Ca on Si's site in 4H-SiC (space group P63mc) (4H polytype, charge -1, spin 1/2, on the quasi-cubic site of Si, about Cs symmetry, nucleus: Si with 4 C at 1.87 to 1.89 Å, 3.21 Å from the atom with the most spin) was studied in DD-PBE0 on HSE06 geometries (remark: rough, as it's sensitive to the k-mesh; the isotropic part lacks core polarization), where its isotropic hyperfine constant a(²⁹Si) equals -5.25 MHz and its b(²⁹Si) (A∥ = a + 2b) equals -0.65 MHz.
the reaction Pt(CH2CHCH2)2* → Pt(CH2CHCH2)* + CH2CHCH2* on Si-terminated PtSi(011) (axes b < a < c) precovered with 5.7 I per nm² (1.58 nm² cell) was studied in harmonic transition-state theory on optB88-vdW//rev-vdW-DF2 (remark: the same calculation in rev-vdW-DF2 missed its lab check on clean surfaces' barriers; the layer rearranges into a higher form than its reference, and a lower one may exist; may be too fast, as any rise to the separated fragments isn't counted), where its common logarithm of the reaction probability per surface collision from the gas phase at 300 °C, layer blocking not included equals -2.0.